(111) cubic Hf$_6$Al$_2$N surface (Fm$\bar{3}$m, no. 225), 15.0 Å film / DFT (r2SCAN) / work function 4.26 eV